orthorhombic Ni5Al3 (Cmmm, orthorhombic), Ni vacancy, with the a axis shorter than b
functional: RPBE + transition-state theory with r²SCAN vibrations
remark: the same calculation in r2SCAN missed its lab check on diffusion in compounds
log10 of the defect's own diffusion coefficient in cm²/s at 300 °C (along a): -12.3

orthorhombic lutetium monosilicide (Cmcm, orthorhombic), 0.2 at.% excess Lu
functional: r²SCAN + dilute-defect thermodynamics
remark: this method missed its lab check on diffusion in compounds
effective activation energy at 300 °C of diffusion by the Lu vacancy, formation plus migration (along b): 6.79 eV
effective activation energy at 300 °C of diffusion by the Lu interstitial, formation plus migration (along b): 6.69 eV
effective activation energy at 300 °C of diffusion by the Si interstitial, formation plus migration (along b): 6.62 eV